Simulation summary

At the DD-r2SCAN level, Rh replacing Ga in beta-gallium(III) oxide [C2/m] (Ga site with O coordination number 6 and average bond distance 2.00 Å, supercell moment 1 μB for charge +1, 0 μB for charge 0) (remark: the host also self-traps holes; such values missed their lab check) shows a PL band width W(0 K) for hole capture by the 0 state of 0.52 eV.